- Ni2YSiP (100) surface in I4mm, No. 107, 3.9 Å film: MS-B86bl (remark: doubtful: it includes the strain energy of another functional's geometry) surface energy 1.66 J/m2